First-principles data

According to PET-OMat-S (machine-learned potential), LiIrAu (Imma) has a Voigt–Reuss–Hill shear modulus of 49.14 GPa and an isotropic Young's modulus in the Voigt–Reuss–Hill (VRH) scheme of 128.4 GPa.
At the MACE-MPA-0 (machine-learned potential) level, an atomically thin sheet of MoSeTe (biaxially strained in plane by -2.4%) shows a lowest Γ-point phonon frequency excluding acoustic modes (imaginary reported as negative) of 131.9 cm^-1.
According to PBE+D3(BJ), NbPtS₄ (P2/m) (under 0.5 GPa) has a maximum first-shell bond length around niobium of 2.484 Å and a volume change of -1.243 %.
At the DFT-PBE level, HgZn3Se2Te2 (P3m1) shows a computed energy band gap of 0.00 eV.
At the PET-OMAD-S (machine-learned potential) level, CsNaClI (R3m) (remark: without LO-TO splitting) shows a top zone-centre optical mode of 140 cm^-1.
According to DFT-PBE, FePtSb (P6̄2m) has a net magnetization of 0.88 μ_B/atom.
According to DFT-PBE, ScTlS₂ (P6₃/mmc) (+2.4% (101̄0) biaxial strain, out-of-plane dimension fixed) has a lowest Γ-point phonon frequency excluding acoustic modes (imaginary reported as negative) of 26.37 cm^-1, a one-third of the trace of the high-frequency dielectric tensor of 8.402 and a directionally averaged long-wavelength refractive index of 2.899.
According to DFT-PBEsol, Li8HfO6 (R-3) has a formation energy per atom of -2.31 eV per atom.
At the DFT-PBE level, KLaHf₂O₆ (P4/mmm) shows a formation energy per atom of -3.22 eV per atom.
According to PET-OMat-S (machine-learned potential), In₂GaSb₂Bi (Imm2) (-4.5% strain applied along the [001] axis) has an E_strain of 7.134 meV/atom and a uniaxial tensile stress (negative in compression) of -1.388 GPa.
At the DFT-PBE level, LiNbS₂ (P6̄m2) (remark: doubtful: it includes the strain energy of another functional's geometry) shows a formation energy per atom of -1.13 eV per atom.
At the WC level, GdCoNi₄ (Cmmm) shows a computed energy band gap of 0.00 eV.
When BaTiO3 (P4mm) is measured, the band gap is 3.2 eV (undoped). At the DFT (LDA) level, tetragonal BaTiO₃ shows a computed energy band gap of 1.74 eV.
At the DFT-PBEsol level, CoCuAl (F4̄3m) shows a B0 of 142 GPa.
According to DFT (LDA), NaZn₂In₂ (I4/mmm) has a lowest Γ-point phonon frequency excluding acoustic modes (imaginary reported as negative) of 41.77 cm^-1.
According to DFT-r2SCAN, YScAlN₃ (Imm2) has a computed energy band gap of 0.97 eV.
According to DFT-PBEsol, TaNbP₂ (P6̄m2) (+2.25% (0001) biaxial strain, out-of-plane dimension fixed) (remark: doubtful) has a density of states N(E) averaged over approximately EF ± 0.2 eV of 0.195 states/eV per atom.
At the DFT-PBE level, Ta₃Nb₂Ru₅ (P2/m) (sheared by +4.5% between the [001] and [010] axes) shows a computed energy band gap of 0.00 eV.
According to DFT-PBEsol, HfRhGe (P6̄2m) ((101̄0) plane strained biaxially by -3%) has an atomic volume of 15.5 A^3/atom.
According to DFT-HSE06, LaTaP₂Cl₂ (R3̄m) has a computed energy band gap of 0.32 eV.
According to DFT-PBEsol, Cs₂AuPCl₆ (P4/mmm) has a formation energy per atom of -1.11 eV per atom.
At the SevenNet-0 (machine-learned potential) level, Cu₂InGaO₄ (P3̄m1) shows an elastic stiffness constant C44 of 13.65 GPa, a Poisson's ratio (Voigt–Reuss–Hill average) of 0.394, a polycrystalline longitudinal sound velocity of 5.432 km s⁻¹, a polycrystalline transverse sound velocity of 2.268 km s⁻¹ and a Debye temperature from elastic constants of 326.6 K.
According to PBE+U, Li4EuLu3Sn4 (P63mc) has an atomic volume of 23.3 A^3/atom.
In the lab, MoN (phase not stated) shows a formation enthalpy of -70 kJ/mol. According to PW91, MoN (P63/mmc) (remark: doubtful: it includes the strain energy of another functional's geometry) has a formation energy per atom of -0.44 eV per atom.
At the DFT-PBE level, ScAlN₂ (P4/mmm) shows an atomic volume of 10.2 A^3/atom.
According to PET-MAD-S 1.6 (machine-learned potential), Mg₂SSe (P4̄m2) has a lowest Γ-point phonon frequency excluding acoustic modes (imaginary reported as negative) of 109.6 cm^-1.
According to DFT-PBE, MnCuZnAl (P4mm) has a formation energy per atom of -0.14 eV per atom.
At the DFT-HSE06 level, an atomically thin sheet of Ge₂SSe shows an electron affinity of 3.05 eV.
At the PET-OMat-S (machine-learned potential) level, a sheet of WMoReS6 (+2.4% uniaxial strain in its plane, at right angles to a shortest lattice vector) shows an E_strain of 6.260 meV/atom and a uniaxial stress (tension positive) of 2.763 N/m.
At the DFT-PBEsol level, In2YAlN4 (P1) (remark: doubtful: it relaxed to a cell whose proportions differ from the given one's by over 8%) shows an electron effective mass of 0.16 m0.
According to rev-vdW-DF2, BiVC2 (P3m1) (remark: doubtful: it includes the strain energy of another functional's geometry) has a formation energy per atom of 0.88 eV per atom.
According to HSE06@PBE, BaSrIn2O5 (Cc) (+1.5% uniaxial strain along [100]) has a computed direct band gap of 2.176 eV.